Q: What does r2SCAN+U+rVV10 give for monoclinic MnNH·NH₃ in P2₁/c, No. 14?
A: The density is 2.23 g/cc and the decomposition energy ΔE_d (compound minus competing phases) is 23 meV atom⁻¹.

Task: estimate the r2SCAN+U result for tetragonal SrAcFeReO₆ in P4/mmm, No. 123.
Answer: density 8.53 g/cc and decomposition energy ΔE_d (compound minus competing phases) 48 meV atom⁻¹

Q: What does r2SCAN+rVV10 give for Rh3SbTe5 in Pnma?
A: The density is 8.40 g/cc, the decomposition energy ΔE_d (compound minus competing phases) is 8 meV atom⁻¹, the E_coh is 4.14 eV/atom and the N(E_F) is 0.28 per eV per atom.

Q: What does DFT (r2SCAN) give for monoclinic AuBO₂ in P2₁, No. 4?
A: The density is 9.34 g/cc, the decomposition energy ΔE_d (compound minus competing phases) is 46 meV atom⁻¹, the E_coh is 5.40 eV/atom and the N(E_F) is 0.10 per eV per atom.

Task: estimate the r2SCAN+rVV10 result for rhombohedral bismuth copper oxide (BiCuO₂) in R-3m, No. 166.
Answer: density 7.43 g/cc, decomposition energy ΔE_d (compound minus competing phases) 165 meV atom⁻¹ and E_coh 3.99 eV/atom

Q: What does DFT (r2SCAN) give for SrI2 in Fm-3m?
A: The density is 4.36 g/cc, the decomposition energy ΔE_d (compound minus competing phases) is 54 meV atom⁻¹ and the E_coh is 3.34 eV/atom.
Experimentally, SrI2 (Pbca) has a density of 4.55 g/cm³ and a cohesive energy of 225.5 kcal/mol.

Task: estimate the DFT (r2SCAN) result for NiGa3O3 in P321.
Answer: density 6.85 g/cc, decomposition energy ΔE_d (compound minus competing phases) 46 meV atom⁻¹, E_coh 4.66 eV/atom and N(E_F) 0.17 per eV per atom

Task: estimate the r2SCAN+rVV10 result for cubic WSi₂O₇ in Pa-3, No. 205.
Answer: density 4.15 g/cc, decomposition energy ΔE_d (compound minus competing phases) 61 meV atom⁻¹ and E_coh 6.50 eV/atom

Q: What does DFT (r2SCAN) give for hexagonal FeCo intermetallic in P6₃/mmc, No. 194?
A: The density is 8.25 g/cc, the decomposition energy ΔE_d (compound minus competing phases) is 271 meV atom⁻¹, the E_coh is 4.64 eV/atom and the N(E_F) is 0.41 per eV per atom.
In experiments on FeCo (wairauite, Pm-3m), the density is 8.2 g/cm³.

Task: estimate the DFT (r2SCAN) result for rhombohedral barium manganese sulfide (BaMn₃S₄) in R-3m, No. 166.
Answer: density 4.35 g/cc, decomposition energy ΔE_d (compound minus competing phases) 201 meV atom⁻¹ and E_coh 4.21 eV/atom

Task: estimate the DFT (r2SCAN) result for orthorhombic Ti₂RhCu₂Ge₂Si₂ in Cmce, No. 64.
Answer: density 6.84 g/cc, decomposition energy ΔE_d (compound minus competing phases) 155 meV atom⁻¹, E_coh 4.79 eV/atom and N(E_F) 0.50 per eV per atom

Q: What does DFT (r2SCAN) give for triclinic magnesium gallium tungsten nitride (Mg₂GaWN₄) in P-1, No. 2 (spin polarisation off)?
A: The density is 7.42 g/cc and the E_coh is 4.89 eV/atom.

Q: What does DFT (r2SCAN) give for tetragonal indium tantalum nitride (InTa₂N₂) in I4/mmm, No. 139?
A: The density is 12.29 g/cc, the decomposition energy ΔE_d (compound minus competing phases) is 381 meV atom⁻¹, the E_coh is 6.28 eV/atom and the N(E_F) is 0.56 per eV per atom.

Q: What does r2SCAN+rVV10 give for orthorhombic zinc indium tin oxide (ZnIn₂SnO₆) in Pna2₁, No. 33?
A: The density is 6.78 g/cc, the decomposition energy ΔE_d (compound minus competing phases) is 45 meV atom⁻¹ and the E_coh is 4.58 eV/atom.

Task: estimate the r2SCAN+rVV10 result for ZnNb2Te4 in F-43m.
Answer: density 6.63 g/cc, E_coh 4.00 eV/atom and N(E_F) 0.472 per eV per atom

Task: estimate the r2SCAN+U result for TiRu2O6 in Pnnm.
Answer: density 6.04 g/cc

Q: What does DFT (r2SCAN) give for rhombohedral indium molybdenum oxide (InMo₂O₂) in R-3m, No. 166?
A: The density is 8.18 g/cc, the E_coh is 5.07 eV/atom and the N(E_F) is 0.312 per eV per atom.

Task: estimate the DFT (r2SCAN) result for monoclinic In₂GeO₂ in P2₁/m, No. 11.
Answer: density 5.04 g/cc, decomposition energy ΔE_d (compound minus competing phases) 126 meV atom⁻¹ and E_coh 3.98 eV/atom

Task: estimate the DFT (r2SCAN) result for orthorhombic manganese cobalt boride (MnCo₂B) in Immm, No. 71.
Answer: density 7.76 g/cc, decomposition energy ΔE_d (compound minus competing phases) 282 meV atom⁻¹, E_coh 4.72 eV/atom and N(E_F) 0.53 per eV per atom

Q: What does r2SCAN+U give for triclinic MnGeO₂(BO₃) in P-1, No. 2?
A: The density is 4.94 g/cc and the decomposition energy ΔE_d (compound minus competing phases) is 24 meV atom⁻¹.

Q: What does DFT (r2SCAN) give for orthorhombic sodium silver palladium telluride (Na₇AgPd₄Te₈) in Pmn2₁, No. 31?
A: The density is 5.32 g/cc, the decomposition energy ΔE_d (compound minus competing phases) is 33 meV atom⁻¹ and the E_coh is 2.97 eV/atom.

Task: estimate the DFT (r2SCAN) result for chalcopyrite zinc germanium phosphide in I-42d, No. 122.
Answer: density 4.17 g/cc, decomposition energy ΔE_d (compound minus competing phases) -40 meV atom⁻¹ and E_coh 3.32 eV/atom
As measured, it has a density of 4.12 g/cm³ (single crystal).

Q: What does DFT (r2SCAN) give for tetragonal platinum germanide (Pt₄Ge₅) in P-4c2, No. 116?
A: The density is 11.98 g/cc, the decomposition energy ΔE_d (compound minus competing phases) is 170 meV atom⁻¹, the E_coh is 4.95 eV/atom and the N(E_F) is 0.43 per eV per atom.

Q: What does DFT (r2SCAN) give for triclinic tungsten carbide (W₉C) in P1, No. 1?
A: The density is 18.59 g/cc, the decomposition energy ΔE_d (compound minus competing phases) is 63 meV atom⁻¹, the E_coh is 7.91 eV/atom and the N(E_F) is 0.33 per eV per atom.

Task: estimate the DFT (r2SCAN) result for orthorhombic Mn₃Zn intermetallic in Cmcm, No. 63.
Answer: density 6.60 g/cc, E_coh 2.85 eV/atom and N(E_F) 0.492 per eV per atom

Q: What does r2SCAN+rVV10 give for hexagonal GaI₃ (gallium triiodide) in P6₃22, No. 182 (spin polarisation off)?
A: The density is 4.84 g/cc and the E_coh is 2.27 eV/atom.
In the lab, GaI3 (phase not stated) shows a density of 4.5 g/cm³ and a cohesive energy of 2.15 eV per atom (heats of formation).

Q: What does r2SCAN+rVV10 give for trigonal SbAsSe₄ in P-3m1, No. 164?
A: The density is 5.74 g/cc, the decomposition energy ΔE_d (compound minus competing phases) is 100 meV atom⁻¹, the E_coh is 2.86 eV/atom and the N(E_F) is 0.53 per eV per atom.

Q: What does DFT (r2SCAN) give for tetragonal ThFe intermetallic in I4₁/amd, No. 141?
A: The density is 10.63 g/cc, the E_coh is 5.17 eV/atom and the N(E_F) is 0.997 per eV per atom.

Q: What does DFT (r2SCAN) give for CrHf31N16 in Pm?
A: The density is 13.23 g/cc, the decomposition energy ΔE_d (compound minus competing phases) is 43 meV atom⁻¹, the E_coh is 7.09 eV/atom and the N(E_F) is 0.37 per eV per atom.

Q: What does r2SCAN+rVV10 give for tetragonal MgGeBi₂ in P4/nmm, No. 129?
A: The density is 8.06 g/cc, the decomposition energy ΔE_d (compound minus competing phases) is 160 meV atom⁻¹, the E_coh is 2.71 eV/atom and the N(E_F) is 0.39 per eV per atom.

Task: estimate the DFT (r2SCAN) result for tetragonal V₆InGa intermetallic in P4/mmm, No. 123.
Answer: density 6.84 g/cc, decomposition energy ΔE_d (compound minus competing phases) 20 meV atom⁻¹ and E_coh 4.30 eV/atom

Task: estimate the DFT (r2SCAN) result for orthorhombic WGa intermetallic in Cmce, No. 64.
Answer: density 12.15 g/cc, decomposition energy ΔE_d (compound minus competing phases) 86 meV atom⁻¹, E_coh 5.37 eV/atom and N(E_F) 0.28 per eV per atom